Calculated properties

At the r2SCAN level, Na₃Au₃Bi₂ (P3̄m1, trigonal) shows a density ρ of 7.38 g/cm³, an energy above the lowest-energy combination of other phases of 189 meV/atom, an atomisation energy per atom of 2.44 eV/atom and a N(E_F) of 0.14 per eV per atom.
According to r²SCAN+rVV10, KRuP (P4/nmm, tetragonal) has a density ρ of 3.50 g/cm³, an energy above the lowest-energy combination of other phases of -51 meV/atom, an atomisation energy per atom of 4.36 eV/atom and a N(E_F) of 0.34 per eV per atom.
According to optB86b-vdW, Pt₂TeSe (R3m, rhombohedral) has a density ρ of 11.58 g/cm³, an energy above the lowest-energy combination of other phases of 38 meV/atom and a N(E_F) of 0.53 per eV per atom.
According to r²SCAN+rVV10, Rb3TaO4 (P-1) has a density ρ of 4.83 g/cm³, an energy above the lowest-energy combination of other phases of -77 meV/atom and an atomisation energy per atom of 5.22 eV/atom.
At the r2SCAN level, Na3PO2S2 (P21/c) shows a density ρ of 2.26 g/cm³, an energy above the lowest-energy combination of other phases of 6 meV/atom and an atomisation energy per atom of 4.01 eV/atom.
According to PBEsol, LaBe₂Ga₂ (I4/mmm, tetragonal) has a density ρ of 5.95 g/cm³ and a N(E_F) of 0.27 per eV per atom.
At the PBEsol level, Rb2Sr(TeO3)2 (R-3) shows a density ρ of 4.57 g/cm³.
According to r²SCAN+rVV10, cristobalite-type PON (I2₁2₁2₁, orthorhombic) has a density ρ of 2.78 g/cm³, an energy above the lowest-energy combination of other phases of -57 meV/atom and an atomisation energy per atom of 5.05 eV/atom.
At the r2SCAN level, K₄BaP₂S (I4/mcm, tetragonal) shows a density ρ of 2.67 g/cm³, an energy above the lowest-energy combination of other phases of 80 meV/atom and an atomisation energy per atom of 2.77 eV/atom.
According to r²SCAN+rVV10, CaBe₂Cl₆ (C2/c, monoclinic) has a density ρ of 2.20 g/cm³, an energy above the lowest-energy combination of other phases of 40 meV/atom and an atomisation energy per atom of 4.02 eV/atom.
At the r2SCAN level, Heusler HoAg₂In shows a density ρ of 9.95 g/cm³, an energy above the lowest-energy combination of other phases of -33 meV/atom and a N(E_F) of 0.33 per eV per atom.
At the r²SCAN+rVV10 level, pašavaite (Pd₃Pb₂Te₂) shows a density ρ of 9.93 g/cm³, an energy above the lowest-energy combination of other phases of 7 meV/atom, an atomisation energy per atom of 3.91 eV/atom and a N(E_F) of 0.23 per eV per atom. Experiment gives it a density of 9.9 g/cm³ (pašavaite, orthorhombic).
At the r²SCAN+rVV10 level, Th2Sb3Se (P4mm) shows a density ρ of 8.93 g/cm³, an atomisation energy per atom of 5.19 eV/atom and a N(E_F) of 0.205 per eV per atom.
According to r²SCAN+rVV10, HgCdS₂ (R3̄m, rhombohedral) has a density ρ of 6.03 g/cm³, an energy above the lowest-energy combination of other phases of 106 meV/atom and an atomisation energy per atom of 2.46 eV/atom.
According to r²SCAN+rVV10, BaYCuSe₃ (Cmcm, orthorhombic) has a density ρ of 5.73 g/cm³, an energy above the lowest-energy combination of other phases of -60 meV/atom and an atomisation energy per atom of 4.99 eV/atom.
According to r2SCAN, gamma-Si₃N₄ has a density ρ of 4.03 g/cm³ and an atomisation energy per atom of 5.86 eV/atom. Measurements on it find a density of 3.93 g/cm³ (cubic spinel, approximate, high-pressure phase metastable at ambient pressure). Measurements on Si3N4 (α, P31c) find a cohesive energy of 3993.2 kJ/mol.